Computed values

Ho3ScO6 (R-3), (0001) surface by r2SCAN -> surface energy γ 1.48 J m⁻²
hexagonal ZrTi2N (P63/mmc), (10-13) surface plane by r2SCAN -> surface energy γ 1.89 J m⁻²